Formula & Space group & Method & Result \\
\hline
Ba2Ni2Ir & R-3m & r2SCAN+rVV10 & theoretical density 6.73 g/cm^3; decomposition energy (negative if stable) 4 meV/atom; cohesive energy 4.51 eV per atom; electronic density of states at the Fermi level N(E$_{F}$) 0.53 per eV per atom \\
WAl$_{2}$CN$_{2}$ & P3m1 & GGA-PBEsol & theoretical density 7.35 g/cm^3; decomposition energy (negative if stable) 324 meV/atom; electronic density of states at the Fermi level N(E$_{F}$) 0.20 per eV per atom \\